DFT results

According to SevenNet-0 (machine-learned potential), Ga2NAs in P3m1 (+1.5% biaxial strain in the (11-20) plane) has an energy relative to the unstrained cell of 1.640 meV/atom and a mean in-plane stress, positive in tension of 0.951 GPa. According to Hartree-Fock, ordered Ga0.75Al0.25As0.5Sb0.5 in R3m (uniaxial ε_[1-100] = +2%, ε_⊥ = 0) has an energy relative to the unstrained cell of 4.431 meV/atom and a uniaxial stress, positive in tension of 2.647 GPa. At the DFT-PBEsol level, Lu2Al2GaN5 in R-3m (uniaxial ε_[1-100] = -3.6%, ε_⊥ = 0) shows an energy relative to the unstrained cell of 18.30 meV/atom and a uniaxial stress, positive in tension of -16.11 GPa. At the DFT-r2SCAN level, MgZn3O4 in P-4m2 (+1% biaxial strain in the (001) plane) shows an energy relative to the unstrained cell of 0.580 meV/atom and a mean in-plane stress, positive in tension of 1.174 GPa. At the DFT-r2SCAN level, GaAl2N3 in I-4m2 (+0.8% [100] uniaxial strain) shows an energy relative to the unstrained cell of 0.653 meV/atom and a uniaxial stress, positive in tension of 2.563 GPa. According to DFT-PBEsol, MgLu2GeO6 in R3 ((0001) plane strained biaxially by -1.2%) has an energy relative to the unstrained cell of 3.825 meV/atom and a mean in-plane stress, positive in tension of -4.646 GPa. According to PET-OMat-S (machine-learned potential), MgGeN2 in I-42d ((110) plane strained biaxially by -1.2%) has an energy relative to the unstrained cell of 3.041 meV/atom and a mean in-plane stress, positive in tension of -3.335 GPa. According to MACE-MPA-0 (machine-learned potential), Li2AlIrO4 in P2/m ((100) biaxial strain, ε_∥ = +2%, ε_⊥ = 0) has an energy relative to the unstrained cell of 8.769 meV/atom and a mean in-plane stress, positive in tension of 7.357 GPa. According to SCAN+rVV10, orthorhombic InVO4 (under +1.5% shear between [010] and [001]) has an energy relative to the unstrained cell of 0.380 meV/atom and a shear stress of 0.571 GPa. According to DFT-PBEsol, Ag2GaBSSe3 in P1 ((001) biaxial strain, ε_∥ = +2%, ε_⊥ = 0) has an energy relative to the unstrained cell of 7.587 meV/atom and a mean in-plane stress, positive in tension of 2.851 GPa. According to DFT-PBEsol, α-quartz SiO2 in P3_221 (+1.5% [0001] uniaxial strain) has an energy relative to the unstrained cell of 0.829 meV/atom and a uniaxial stress, positive in tension of 1.369 GPa. At the CHGNet 0.3.0 (machine-learned potential) level, cubic BP (+1% [110] uniaxial strain) shows an energy relative to the unstrained cell of 0.343 meV/atom and a uniaxial stress, positive in tension of 0.974 GPa. According to DFT-r2SCAN, K3TaSeTe3 in R3m (uniaxial ε_[1-100] = +2.4%, ε_⊥ = 0) has an energy relative to the unstrained cell of 1.261 meV/atom and a uniaxial stress, positive in tension of 0.430 GPa. At the DFT-r2SCAN level, In4Ga3P3As4 in R3m (+3% [0001] uniaxial strain) shows an energy relative to the unstrained cell of 8.330 meV/atom and a uniaxial stress, positive in tension of 3.574 GPa. At the vdW-DF-C09 level, CsAuF6 in R-3 ((10-10) biaxial strain, ε_∥ = -3%, ε_⊥ = 0) shows an energy relative to the unstrained cell of 7.936 meV/atom and a mean in-plane stress, positive in tension of -2.938 GPa. At the WC level, InP (under +2.4% shear between [110] and [001]) shows an energy relative to the unstrained cell of 1.983 meV/atom and a shear stress of 1.044 GPa. At the PET-OMat-S (machine-learned potential) level, In4Al2PSb5 in P3m1 ((0001) plane strained biaxially by -1.5%) shows an energy relative to the unstrained cell of 4.103 meV/atom and a mean in-plane stress, positive in tension of -1.373 GPa. According to MACE-MPA-0 (machine-learned potential), ScCo3B2 in P6/mmm (+3% uniaxial strain along [11-20], other dimensions held) has an energy relative to the unstrained cell of 9.929 meV/atom and a uniaxial stress, positive in tension of 10.01 GPa. According to DFT-r2SCAN, Ba4SeTe3 in Cmmm (-1.6% biaxial strain in the (001) plane) has an energy relative to the unstrained cell of 4.306 meV/atom and a mean in-plane stress, positive in tension of -1.046 GPa. At the DFT (LDA) level, Na2Li2SnO4 in C2/m (+1.5% [100] uniaxial strain) shows an energy relative to the unstrained cell of 0.867 meV/atom and a uniaxial stress, positive in tension of 1.616 GPa. According to DFT-PBEsol, α-CuInSe2 ((110) plane strained biaxially by +1.6%) has an energy relative to the unstrained cell of 3.940 meV/atom and a mean in-plane stress, positive in tension of 1.639 GPa. According to r2SCAN+D3(BJ), monoclinic As2Se3 in P21/c (-2% uniaxial strain along [001]) has an energy relative to the unstrained cell of 2.600 meV/atom and a uniaxial stress, positive in tension of -1.560 GPa. At the MACE-MPA-0 (machine-learned potential) level, Si4C3Ge in P-43m ((001) plane strained biaxially by +3%) shows an energy relative to the unstrained cell of 15.47 meV/atom and a mean in-plane stress, positive in tension of 6.382 GPa. According to DFT-r2SCAN, ordered Sr0.5Ca0.5O2 in C2 ((001) plane strained biaxially by +1.5%) has an energy relative to the unstrained cell of 2.512 meV/atom and a mean in-plane stress, positive in tension of 2.091 GPa.